DFT results

According to HSE06-D3(BJ)//r2SCAN+rVV10, the reaction Sn-O-H* + ZrCl4 → Sn-O-ZrCl3* + HCl (next cycle's ligand exchange; following O-H* + SnCl4 → O-SnCl3* + HCl and then O-SnCl3* + H2O → O-SnCl2(OH)* + HCl and then O-SnCl2(OH)* + H2O → O-SnCl(OH)2* + HCl and then O-SnCl(OH)2* + H2O → O-Sn(OH)3* + HCl; the grafted Sn is bonded to one O and one OH of the surface) on α-cristobalite SiO2(101) with 4.9 single silanols per nm² (1.63 nm² cell) (remark: the starting surface has a lower form) has a lowest unoccupied level of the slab (after the step, with any gaseous product gone, relative to vacuum) of -3.39 eV.

At the HSE06-D3(BJ)//r2SCAN+rVV10 level, the reaction O-GaMe2* + H2O → O-GaMe(OH)* + CH4 (co-reactant's ligand exchange; following O-H* + GaMe3 → O-GaMe2* + CH4; the grafted Ga is bonded to one O and one OH of the surface) on hydroxylated α-Al₂O₃(0001) with 15.3 bridging OH per nm² (calculated in a cell of 1.37 square nanometers) shows a lowest unoccupied level of the slab (after the step, with any gaseous product gone, relative to vacuum) of -1.07 eV.